We ran HSE06 hybrid DFT on a neutral Mg vacancy defect (v(Mg)) in triclinic MgCd2ZnO4 [#1] (32-atom cell) and found that its calculated energy gap between occupied and unoccupied states is 0.940 eV, its net magnetic moment of the simulation cell (spin only) is 2 Bohr magnetons and its maximum local spin moment is 0.675 Bohr magnetons.
When trigonal HfZr2SnSe8 [#164] is calculated with DFT-LDA, the calculated energy gap between occupied and unoccupied states is 0.173 eV.
When neutral Te on the Cd site (Te(Cd)) (site 3 of 4) in monoclinic Cd2Zn2Se3Te [#6] (32-atom cell) is calculated with vdW-DF-C09 (remark: doubtful: the moment doesn't fit the electron count, so bands are partly filled on this k-mesh), the calculated energy gap between occupied and unoccupied states is 0.000 eV.
We ran PBE0-1/3 on a neutral Li interstitial (Li(i)) in triclinic AlBr4 [#2] (30-atom cell) and found that its calculated energy gap between occupied and unoccupied states is 3.391 eV, its net magnetic moment of the simulation cell (spin only) is 1 Bohr magnetons and its maximum local spin moment is 0.378 Bohr magnetons.
We ran r2SCAN meta-GGA on Sn substituting for Ga in AuGaS2 [Cc] (1 in 8) and found that its calculated energy gap between occupied and unoccupied states is 0.336 eV.
When a Pt dopant on an Ag site (Pt(Ag)) (site 3 of 4) in triclinic Ag2TeS [#1] (1 in 16) is calculated with r2SCAN meta-GGA, the calculated energy gap between occupied and unoccupied states is 0.000 eV.
When a neutral Cl vacancy (1-fold site) in LiCl2 [P-1] (24-atom cell) is calculated with GW (G0W0 from HSE06), the calculated energy gap between occupied and unoccupied states is 4.667 eV.
When an In dopant on a Cd site (In(Cd)) in tetragonal CdHgS2 [#122] (1 in 8) is calculated with DFT-LDA, the calculated energy gap between occupied and unoccupied states is 0.000 eV.